First-principles data

## Zn5SSe4 (R3m), (11-20) surface, 6.0 Å film
PBE results
electron affinity χ: 3.8 eV

## CdAs (001) (Pbca, #61), 8.2 Å film
HSE06@PBE results
electron affinity χ: 3.7 eV

## PbBrI (R3m, #160), two-dimensional structure, 1 layer
vdW-DF-cx results
remark: doubtful
electron affinity χ: 3.9 eV

## CsCrS2 (11-20) (R-3m, #166), 7.3 Å film
HSE06 results
electron affinity χ: 2.2 eV

## O3-NaCoO2 (R-3m), (11-20) surface, 5.8 Å film
r²SCAN+rVV10 results
electron affinity χ: 3.1 eV

## SnPtS2Se2 (Pm), sheet, 1 layer
PBE results
remark: doubtful
electron affinity χ: 4.4 eV

## BaSnS2 (010) (P21/c, #14), 12.0 Å film
r2SCAN results
electron affinity χ: 1.8 eV

## BaZrO3 (I4/mcm), (100) surface, 11.9 Å film
r²SCAN+D3(BJ)-ATM results
electron affinity χ: 2.1 eV

## BN (boron nitride) (F-43m, #216), (110)-oriented surface, 3.8 Å film
RPBE results
electron affinity χ: 5.6 eV
lab value: BN (cubic, F-43m): electron affinity = -0.3 eV

## SrCaPBr (110) (P4/mmm, #123), 12.3 Å film
revPBE+D3 results
electron affinity χ: 2.6 eV

## InGaSb2 (11-20) (P3m1, #156), 4.5 Å film
PBE results
electron affinity χ: 3.5 eV

## Ti2N2O (010) (Cmc21, #36), 6.0 Å film
PBEsol results
electron affinity χ: 2.7 eV